Simulation summary

Compound; Symmetry; System; Functional; Remark; Energy of substitution [eV]
Sn2TiS2Se4; Cm; Bi at the Se position (site 1 of 4), substituted fraction x = 1/12; HSE06+D3(BJ); doubtful: it includes the strain energy of another functional's geometry; 1.34
TaCsP2O8; C2/m; F at the O position (site 2 of 3), substituted fraction x = 1/24; LDA; doubtful: it includes the strain energy of another functional's geometry; 1.12
Al5Ag4; C2/m; Pd at the Ag position (next to 5 Ag and 7 Al), substituted fraction x = 1/12; PET-OMat-S (machine-learned potential); -; -1.52
In3Cu8Ag; P3m1; Ge at the In position (next to 3 Ag, 12 Cu and 1 In), substituted fraction x = 1/9; vdW-DF2; doubtful: it includes the strain energy of another functional's geometry; 0.44
Cu2YMg2Ge2; R-3m; As at the Ge position, substituted fraction x = 1/14; HSE; doubtful: it includes the strain energy of another functional's geometry; -0.06
Ga3Ti10As3; P-62m; Nb at the Ti position (next to 2 As, 3 Ga and 10 Ti), substituted fraction x = 1/20; SevenNet-l3i5 (machine-learned potential); -; 0.30
Zr3O; P6_322; Nb at the Zr position, substituted fraction x = 1/18; r2SCAN+SOC; doubtful: it includes the strain energy of another functional's geometry; 0.78
CsHPtF6; C2; Fe at the Pt position, substituted fraction x = 1/4; HSE; -; -3.33